Calculated properties

We ran rev-vdW-DF2//r²SCAN+rVV10 on the etch step (*O)3Si(OH) + HF(g) + HF(g) → (*O)3SiF + HF(g) + H2O(g) (HF replacing OH, with a second HF as the proton's relay) on OH-terminated a-SiO2, 4.1 OH/nm² (at a site where one Si atom starts bonded to O at 1.60, O at 1.63, O at 1.64, O at 1.64 Å, 1.45 nm² cell) (remark: not checked against measurements; one patch of a glass that a learned potential made; one site of one small amorphous model; the surface is metastable, as it has a lower form) and found that its E_coads of both molecules before reaction (negative if bound) is -1.20 eV, its ΔE (separated reactants → separated products) is -0.24 eV, its reaction energy from the separated reactants to the adsorbed products, before desorption is -1.55 eV and its ΔE_des for both gaseous products is 1.31 eV.